cubic YSb(100)/orthorhombic Cu3Ge(100) by r2SCAN+rVV10 => work of separation 1.43 J/m², shortest distance across 2.60 Å, contact potential -0.909 eV
hexagonal TiSe(10-10)/413 MAX phase AlTi4N3(0001) by r2SCAN+rVV10 => work of separation 2.90 J/m², shortest distance across 2.43 Å, contact potential -0.893 eV